DFT results

- GaAs (gallium arsenide) (P6<sub>2</sub>22, no. 180): HSE calculated direct gap E<sub>g</sub>^dir 0.11 eV; vs lab value: GaAs (sphalerite, F-43m): band gap 1.43 eV (at Γ)
- TaReP (tantalum rhenium phosphide) (Pnma, no. 62), wavelength: 633, thickness: 10: GGA-PBEsol middle principal plasma frequency normalised by the highest 0.95, spectral reflectance at 633 nm 53 %, Q<sub>LSP</sub> (−ε′/ε″) at 633 nm 0.00, lightness L* 76, a* (+ red, − green) 2, yellowness (b*) -2
- β1-NiZn (P4/mmm): r²SCAN electrical resistivity due to phonon scattering at 300 K along the least resistive direction 2.55 μΩ cm, ratio of the largest to the smallest principal resistivity 1.95, ρ<sub>ph</sub>(77 K) from Ziman's formula with r2SCAN 0.59 μΩ cm, temperature coefficient of the phonon-limited resistivity at 300 K in r2SCAN 0.361 % per K, Drude momentum relaxation time at T = 300 K calculated with r²SCAN 31.0 fs, unscreened plasma frequency ω<sub>p</sub> from the r²SCAN functional 6.47 eV
- KCuO<sub>2</sub> (potassium copper oxide) (Cmcm, no. 63): HSE06, of the electrons alone, at long wavelengths n<sub>max</sub> − n<sub>min</sub> 0.878, refractive index n 1.849